First-principles data

When RbCuZrSe3 in Cmcm, no. 63 is calculated with vdW-DF2, the atomic volume is 27.7 A^3/atom. When 9R-barium ruthenate in R-3m, no. 166 is calculated with vdW-DF3-opt2 (remark: the same as without the splitting, since it is a metal in vdW-DF3-opt2), the highest vibrational frequency at Γ including longitudinal-transverse optical splitting is 657 cm⁻¹.